First-principles data

r2SCAN predicts that an O atom (neighbours Zn at 1.93 Å (which has 4 O), In at 2.02 Å (4 O), In at 2.19 Å (5 O); 3.36 Å from the defect) at an O vacancy (charge +1; the missing O was bonded to 2 In and 1 Ga; nearest metals Ga at 1.8 Å, In at 2.1 Å, Zn at 3.3 Å, In at 3.5 Å and In at 3.7 Å) in low-density a-InGaZnO4 model with ρ = 4.75 g·cm⁻³ (remark: not checked against measurements; a learned potential made the glass; this form is never the stable one in HSE06) has a one-third of the trace of the ¹⁷O hyperfine tensor of -26.9 MHz, a smallest-magnitude principal value of the ¹⁷O hyperfine tensor of -14.4 MHz, an intermediate-magnitude principal component of the oxygen-17 hyperfine interaction of -14.7 MHz and a largest-magnitude principal value of the ¹⁷O hyperfine tensor of -51.6 MHz.